Simulation summary

Formula & Symmetry & Case & Theory & d$_{min}$(Ir–As), q = +2 [Å] & Distance of the Ir atom from the lattice site, charge +2 [Å] & d$_{min}$(Ir–As), q = +1 [Å] & Distance of the Ir atom from the lattice site, charge +1 [Å] \\
\hline
indium aluminum arsenide (InAl$_3$As$_4$) & P$\bar{4}$3m & Ir$_\text{Al}$, ordered alloy & r2SCAN & 2.39 & 0.01 & 2.41 & 0.02 \\